DFT results

Te substituting for Ge in pyrite-type GeN2 (space group Pa-3) (1 in 8) was studied in PET-OMat-S+D3(BJ) (machine-learned potential), where its substitutional energy equals 4.47 eV.
Ni substituting for Zn (8-fold site) in Pd4Zn2SnGe (space group P4/mmm) (1 in 8) was studied in r2SCAN, where its substitutional energy equals 0.75 eV.